Simulation summary

Sc2Ir [I4/mmm]
functional: HSE06
near-Fermi-level density of states (DOS, window half-width ≈ 0.2 eV): 0.467 states/eV per atom
average vF: 5.043 10⁵ m/s

ScHOSe [P2_1/m, monoclinic], cell parameters taken from YHOSe
functional: GW (G0W0 from r2SCAN)
theoretical minimum direct energy gap: 3.515 eV